First-principles data

bare monoclinic HfO2 (-111) slab, gain peak (mostly the antisymmetric deformation of CH3 bonded to Si) in the infrared difference spectrum (after less before, reacting groups only, field normal to the surface, 20 cm-1 line width) of the step SiMe2(NMe2)2 → SiMe2(NMe2)* + NMe2*, 1.3 nm² cell
functional: r2SCAN+rVV10
remark: such values missed their lab check in r2SCAN+rVV10; the product may have lower forms
harmonic frequency: 1445 cm^-1

bare Ir(111), band of the Si-H stretch of SiH2 bonded to three Ir (the higher in wavenumber of 2 such; one mode per cell) at the reacting site before the step SiH3* → SiH2* + H* (earlier: SiH4 dissociates at its bond to H), 1.0 nm² cell
functional: rev-vdW-DF2
remark: such values missed their lab check in r2SCAN+rVV10; one H had left the Si atom beforehand, which the equation doesn't show
harmonic frequency: 2104 cm^-1